dissociative electron ionisation of an isolated SnCl2(OH2) molecule into SnCl2⁺, neutral H2O and 2 outgoing electrons by ωB97M-V//ωB97X-D3(BJ) (remark: not checked against measurements) -> Eth (thermochemical, 0 K) 10.60 eV
gas-phase dissociative electron attachment e⁻ + SiH3(vinyl) → SiH2(vinyl)⁻ + H by PBE0-D3(BJ)//ωB97X-D3(BJ) (remark: not checked against measurements) -> Eth (thermochemical, 0 K) 2.38 eV
gas-phase dissociative electron attachment e⁻ + HfCl(NMe2)2 → Hf(NMe2)2 + Cl⁻ by ωB97M-V//ωB97X-D3(BJ) (remark: not checked against measurements) -> Eth (thermochemical, 0 K) 1.55 eV
gas-phase dissociative electron attachment e⁻ + ZnCl(dmae) → ZnCl⁻ + dmae, dmae: 2-dimethylaminoethoxo by ωB97M-V//ωB97X-D3(BJ) (remark: not checked against measurements) -> Eth (thermochemical, 0 K) 2.07 eV
gas-phase DI channel e⁻ + AlHFCl → 2e⁻ + AlHF⁺ + Cl by CCSD(T)//ωB97X-D3(BJ) (remark: not checked against measurements) -> Eth (thermochemical, 0 K) 12.81 eV
process e⁻ + CH2CHO → HCO⁻ + CH2 (DEA, gas phase), parent molecule: vinoxy radical by PBE0-D3(BJ)//ωB97X-D3(BJ) (remark: not checked against measurements) -> Eth (thermochemical, 0 K) 4.07 eV
gas-phase dissociative ionization e⁻ + 1-C4F8 → CF2CFCF2 + CF3⁺ + 2 e⁻, parent molecule: octafluoro-1-butene by ωB97M-V//ωB97X-D3(BJ) -> Eth (thermochemical, 0 K) 12.65 eV
gas-phase dissociative electron attachment e⁻ + TaMe5 → TaMe4⁻ + CH3 by B2GP-PLYP-D3(BJ)//ωB97X-D3(BJ) (remark: not checked against measurements) -> Eth (thermochemical, 0 K) 2.30 eV
the gas-phase dissociative ionization e⁻ + Ta(CF3)Cl4 → Ta(CF3)Cl3 + Cl⁺ + 2 e⁻ by ωB97M-V//ωB97X-D3(BJ) (remark: not checked against measurements) -> Eth (thermochemical, 0 K) 16.63 eV
gas-phase dissociative ionization e⁻ + WCl5(SMe) → WCl5 + SMe⁺ + 2 e⁻ by ωB97M-V//ωB97X-D3(BJ) (remark: not checked against measurements) -> Eth (thermochemical, 0 K) 10.33 eV
gas-phase dissociative ionization e⁻ + TiCpBr2 → TiBr2 + Cp⁺ + 2 e⁻ by B2GP-PLYP-D3(BJ)//ωB97X-D3(BJ) (remark: not checked against measurements) -> Eth (thermochemical, 0 K) 12.33 eV
gas-phase dissociative electron attachment e⁻ + SeH(vinyl) → Se(vinyl)⁻ + H by B2GP-PLYP-D3(BJ)//ωB97X-D3(BJ) (remark: not checked against measurements) -> Eth (thermochemical, 0 K) 0.98 eV
gas-phase dissociative electron attachment e⁻ + AsH2(OiPr) → AsH2⁻ + OiPr by B2GP-PLYP-D3(BJ)//ωB97X-D3(BJ) (remark: not checked against measurements) -> Eth (thermochemical, 0 K) 1.77 eV
gas-phase dissociative ionization e⁻ + nBuOH → nPr⁺ (rearranged) + CH2OH + 2 e⁻, parent molecule: 1-butanol by r²SCAN-D4//ωB97X-D3(BJ) -> Eth (thermochemical, 0 K) 10.49 eV
the gas-phase dissociative ionization e⁻ + MnBr3 → MnBr2⁺ + Br + 2 e⁻ by CCSD(T)//ωB97X-D3(BJ) (remark: not checked against measurements) -> Eth (thermochemical, 0 K) 11.39 eV
the gas-phase dissociative ionization e⁻ + PbS2 → PbS + S⁺ + 2 e⁻ by ωB97M-V//ωB97X-D3(BJ) (remark: not checked against measurements) -> Eth (thermochemical, 0 K) 12.20 eV
the gas-phase dissociative ionization e⁻ + Ir(hfac)(C2H4)2 → Ir(C2H4)2 + hfac⁺ (rearranged) + 2 e⁻, hfac: hexafluoroacetylacetonato by PBE0-D3(BJ)//ωB97X-D3(BJ) (remark: not checked against measurements) -> Eth (thermochemical, 0 K) 14.09 eV
dissociative electron ionisation of an isolated SnF3(NH2) molecule into SnF3⁺, neutral NH2 and 2 outgoing electrons by ωB97M-V//ωB97X-D3(BJ) (remark: not checked against measurements) -> Eth (thermochemical, 0 K) 13.25 eV
process AuCl2(g) + e⁻ → AuCl(g) + Cl⁺(g) + 2e⁻ by B2GP-PLYP-D3(BJ)//ωB97X-D3(BJ) (remark: not checked against measurements) -> Eth (thermochemical, 0 K) 15.34 eV
the gas-phase dissociative electron attachment e⁻ + SiCl2(NiPr2) → SiCl2 + NiPr2⁻ by r²SCAN-D4//ωB97X-D3(BJ) (remark: not checked against measurements) -> Eth (thermochemical, 0 K) 1.57 eV
the gas-phase dissociative electron attachment e⁻ + ZnCl(O2CH) → Zn(O2CH) + Cl⁻ by B2GP-PLYP-D3(BJ)//ωB97X-D3(BJ) (remark: not checked against measurements) -> Eth (thermochemical, 0 K) 0.82 eV
gas-phase dissociative electron attachment e⁻ + TeH(SiMe3) → Te(SiMe3) + H⁻ by PBE0-D3(BJ)//ωB97X-D3(BJ) (remark: not checked against measurements) -> Eth (thermochemical, 0 K) 2.10 eV
gas-phase dissociative ionization e⁻ + Al(iPr)Cl → Al(iPr) + Cl⁺ + 2 e⁻ by ωB97M-V//ωB97X-D3(BJ) (remark: not checked against measurements) -> Eth (thermochemical, 0 K) 16.59 eV
gas-phase dissociative electron attachment e⁻ + i-C3F7I → i-C3F7 + I⁻, parent molecule: heptafluoro-2-iodopropane by ωB97M-V//ωB97X-D3(BJ) (remark: not checked against measurements) -> Eth (thermochemical, 0 K) -0.84 eV